First-principles data

At the r2SCAN meta-GGA level, a lithium–calcium defect pair (Li<sub>Ga</sub>–Ca<sub>Ga</sub>) in Ga1 N1 (charge state -2, Cs symmetry) (remark: the defect has a further local mode, which wasn't calculated; further local modes may be missing) shows a ⟨d(Li–N)⟩ over 4 N neighbors of the defect Li of 2.006 Å and a total spin moment m<sub>spin</sub> of 1 μ_B.